First-principles data

Crystal & Space group & Case & Method & Remark & Mean transverse strain [%] \\
\hline
AlLu & #221 & -1.6% strain applied along the [001] axis & r²SCAN & doubtful & 0.657 \\
molybdenum monoarsenide (MoAs) & #187 & -1% strain applied along the [0001] axis & r²SCAN & - & 0.353 \\
B$_2$Cr$_2$In & #65 & +4.5% strain applied along the [010] axis & r²SCAN & - & -0.939 \\
AgAuPtY & #119 & +0.5% strain applied along the [001] axis & r²SCAN & - & -0.262 \\
C$_4$NbSi$_2$Ta & #156 & -1.6% strain applied along the [11-20] axis & r²SCAN & - & 0.377 \\
Cd$_3$S$_2$Se$_4$Zn$_3$ & #156 & -1.6% strain applied along the [1-100] axis & HSE & - & 0.505 \\
21R-silicon carbide & - & +2.4% strain applied along the [1-100] axis & r²SCAN & - & -0.309 \\
Bi$_2$KMg$_4$Sb & #123 & +0.8% strain applied along the [001] axis & HSE & - & -0.084 \\
wurtzite CdSe & P63mc & -0.75% uniaxial strain along [11-20] & r²SCAN & - & 0.272 \\
B$_2$La$_2$NiPdRh$_4$ & #139 & +1.5% strain applied along the [001] axis & r²SCAN & - & -0.384 \\
B$_7$NP$_6$ & #119 & -2.4% strain applied along the [001] axis & HSE & - & 0.481 \\
Ga$_4$HgSb$_4$Te & #160 & -1% strain applied along the [11-20] axis & r²SCAN & - & 0.237 \\
Fe$_2$Mn$_2$Ni & #107 & +0.5% strain applied along the [001] axis & r²SCAN & - & -0.407 \\
ordered Mg$_{0.6}$Zn$_{0.4}$Se & #119 & +3% strain applied along the [110] axis & r²SCAN & - & -1.141 \\
AlB2-type ZrB2 & P6/mmm & -1.6% uniaxial strain along [1-100] & r²SCAN & - & 0.241 \\
magnesium cyanamide (MgCN$_2$) & #166 & +2% strain applied along the [0001] axis & r²SCAN & - & -0.536 \\
GeLi$_2$PbS$_4$ & #121 & +2.4% strain applied along the [001] axis & r²SCAN & - & -0.705 \\
ordered CdS$_{0.2}$Te$_{0.8}$ & #160 & -1.6% strain applied along the [1-100] axis & HSE & - & 0.529 \\
In2SnPb & I-4m2 & -1% uniaxial strain along [010] & r²SCAN & - & 0.411 \\
SnGe & P-6m2 & -3% uniaxial strain along [0001] & r²SCAN & - & 0.486 \\
Al$_4$Co$_5$Ge & #123 & +0.5% strain applied along the [001] axis & r²SCAN & - & -0.158 \\
ordered W$_{0.5}$Mo$_{0.5}$Pt$_2$ & #123 & +0.8% strain applied along the [001] axis & r²SCAN & - & -0.247 \\
CoGeIrTi & #119 & +1% strain applied along the [001] axis & r²SCAN & - & -0.321 \\
As$_2$CoLaNi & #119 & -3% strain applied along the [001] axis & GGA-PBEsol & - & 1.020 \\
indium nitride (InN) & - & -0.8% strain applied along the [11-20] axis & r²SCAN & - & 0.253 \\
C40 CrSi2 & P6222 & -1.2% uniaxial strain along [0001] & r²SCAN & - & 0.270 \\
dinickel boride (Ni$_2$B) & #140 & +1.2% strain applied along the [001] axis & r²SCAN & - & -0.322 \\
In7As2Sb5 & R3m & -1.5% uniaxial strain along [11-20] & GGA-PBEsol & - & 0.468 \\
cupric oxide (CuO) & #131 & +2.4% strain applied along the [001] axis & r²SCAN & - & -1.044 \\
BaPtBiO6 & P312 & -1% uniaxial strain along [11-20] & r²SCAN & - & 0.407 \\
ZrTi2AgN & P4/mmm & -1% uniaxial strain along [110] & r²SCAN & - & 0.266 \\
Al$_2$As$_2$InP & #156 & -1% strain applied along the [0001] axis & r²SCAN & - & 0.217 \\